Computed values

[DFT-LDA] WAs2 [C2/m, No. 12], Ge_As (6-fold site), site fraction 1/24 (remark: doubtful: it includes the strain energy of another functional's geometry): substitutional energy = -0.17 eV